crystal & space group & functional & result \\
\hline
monoclinic Mn3Al4Cr2O12 & C2/m, #12 & r2SCAN+U & NN Al–O separation 1.91 Å; NN Cr–O separation 2.00 Å; NN Mn–O separation 2.02 Å \\
trigonal AcGeBO5 & P3121, #152 & r²SCAN & NN B–O separation 1.47 Å; NN Ge–O separation 1.72 Å; NN Ac–O separation 2.47 Å \\
orthorhombic KNa5Se3 & Cmcm, #63 & r2SCAN+rVV10 & NN Na–Se separation 2.82 Å; Na–Na nearest-neighbor distance 2.91 Å; NN K–Se separation 3.46 Å \\
Tb2Al & Pnma & r²SCAN & NN Tb–Al separation 3.07 Å \\
rhombohedral AgUF6 & R-3, #148 & r2SCAN+U & NN U–F separation 2.09 Å; NN Ag–F separation 2.42 Å \\
orthorhombic BaSr2Ga2Si2 & Immm, #71 & r²SCAN & NN Ga–Si separation 2.52 Å; NN Sr–Ga separation 3.33 Å; NN Ba–Ga separation 3.48 Å \\
monoclinic Li3AgPu2Se6 & C2/m, #12 & r²SCAN & NN Li–Se separation 2.73 Å; NN Pu–Se separation 2.82 Å; NN Ag–Se separation 2.89 Å \\
PrIn2Cl5 & Pnma & r2SCAN+rVV10 & NN Pr–Cl separation 2.78 Å; NN In–Cl separation 3.11 Å \\
tetragonal Mn2FeRu & I4/mmm, #139 & r²SCAN & NN Fe–Ru separation 2.60 Å; Mn–Mn nearest-neighbor distance 2.60 Å \\
monoclinic NaHf2VF11 & C2/m, #12 & r2SCAN+U & NN Hf–F separation 1.95 Å; NN V–F separation 2.08 Å; NN Na–F separation 2.20 Å \\
triclinic C18H13BrS & P-1, #2 & r2SCAN+rVV10 & NN C–H separation 1.08 Å; C–C nearest-neighbor distance 1.37 Å; NN C–S separation 1.77 Å; NN C–Br separation 1.91 Å \\
orthorhombic Ca2Mg5Zn4 & Immm, #71 & r²SCAN & NN Mg–Zn separation 2.68 Å; Zn–Zn nearest-neighbor distance 2.68 Å; NN Ca–Zn separation 3.04 Å \\